Computed values

We ran r²SCAN+rVV10 on one Ar atom in SiO$_2$ in a low-density amorphous state (energetically preferred site in one glass model, centered 3.45 Å from the nearest atom of the unperturbed network, closest approach Ar–O at 3.46 Å, guest at rest) (remark: the glass is a bond-switching model) and found that its Bader charge on Ar is 0.00 e, its displacement of the most displaced atom of the amorphous host is 0.03 Å and its E$_{strain}$ (glass) is 0.00 eV.